First-principles data

Calculations on NbZrHf₂O₈ in Pmm2 ((001)-plane biaxial strain: +2%) with DFT (PBEsol) yield a mean in-plane stress σ_∥ (positive = tensile) of 11.42 GPa.
With DFT (PBE), we obtain for BiInCuZr in P4/nmm ((001) in-plane biaxial strain of +2%, no out-of-plane cell relaxation) (remark: doubtful) a mean in-plane stress σ_∥ (positive = tensile) of 3.652 GPa.
Calculations on AgLaSb₂ in P4/nmm ((100)-plane biaxial strain: -2.4%) with DFT (PBEsol) yield a mean in-plane stress σ_∥ (positive = tensile) of -2.994 GPa.
With DFT (PBE), we obtain for SiO₂ in C2 ((001) in-plane biaxial strain of +2%, no out-of-plane cell relaxation) a mean in-plane stress σ_∥ (positive = tensile) of 2.878 GPa.
Calculations on Cd₂Hf₃Ca₃C₂ in P4̄m2 ((001) in-plane biaxial strain of +3%, no out-of-plane cell relaxation) with DFT (r2SCAN) yield a mean in-plane stress σ_∥ (positive = tensile) of 5.172 GPa.
Calculations on Mn6Pt5Cu in Pmmm (-1.6% biaxial strain in the (010) plane) with DFT (PBE) (remark: doubtful) yield a mean in-plane stress σ_∥ (positive = tensile) of -1.745 GPa.
Calculations on CrWO₆ in P4/mmm ((001)-plane biaxial strain: -2%) with DFT (r2SCAN) yield a mean in-plane stress σ_∥ (positive = tensile) of -13.94 GPa.
Calculations on ordered NbAs₀.₂₅P₀.₇₅ in C2 ((001) in-plane biaxial strain of -3%, no out-of-plane cell relaxation) with DFT-LDA yield a mean in-plane stress σ_∥ (positive = tensile) of -17.93 GPa.
With DFT (PBE), we obtain for ZnAu₄ in R3̄m ((0001)-plane biaxial strain: +1.2%) a mean in-plane stress σ_∥ (positive = tensile) of 1.540 GPa.
Calculations on YbSi in Cmcm (+3% biaxial strain in the (100) plane) with DFT (PBE) yield a mean in-plane stress σ_∥ (positive = tensile) of 3.091 GPa.
With DFT (PBEsol), we obtain for ordered Hf₀.₅Zr₀.₅SiO₄ in I4̄m2 ((001)-plane biaxial strain: +4.5%) a mean in-plane stress σ_∥ (positive = tensile) of 13.45 GPa.
Calculations on calcite-type GaBO₃ in R3̄c ((0001) in-plane biaxial strain of +3%, no out-of-plane cell relaxation) with DFT (PBE) yield a mean in-plane stress σ_∥ (positive = tensile) of 13.79 GPa.